{"compound": "LaYNb₂O₈", "space_group": "I-4", "method": "LAK", "remark": "doubtful: it includes the strain energy of another functional's geometry", "mixing enthalpy with respect to I41/a YNbO₄ and I41/a LaNbO₄ [meV per atom]": 13.84}